DFT results

| Compound | Symmetry | Theory | Result |
|---|---|---|---|
| rhombohedral Co$_{2}$CsAsBr$_{8}$ | R$\bar{3}$, #148 | r2SCAN+U+rVV10 | net spin moment 0.00 μB per atom |
| tetragonal CaRh$_{2}$Al$_{2}$ intermetallic | P4/mbm, #127 | r2SCAN | average Ca Bader charge 1.26 e; average Rh Bader charge -2.23 e; average Al Bader charge 1.60 e |
| In2Ga4Bi | P2/m | r2SCAN | V$_{zz}$ at the In nucleus 4.36 ×10²¹ V/m²; EFG asymmetry parameter η at the In site 0.88; absolute value of eQV_zz/h at the indium nucleus 81.4 MHz; position of the highest-frequency peak in the indium NQR spectrum 12.7 MHz; V$_{zz}$ at the Bi nucleus 22.7 ×10²¹ V/m²; EFG asymmetry parameter η at the Bi site 0.70 |
| rhombohedral LaCo$_{2}$Ru intermetallic | R$\bar{3}$m, #166 | r2SCAN | elastic stiffness constant C$_{11}$ 237 GPa; elastic stiffness constant C$_{12}$ 98.6 GPa; elastic stiffness constant C$_{13}$ 40.1 GPa; elastic stiffness constant C$_{33}$ 169 GPa; elastic stiffness constant C$_{44}$ 16.1 GPa; elastic stiffness constant C$_{14}$ 9.1 GPa |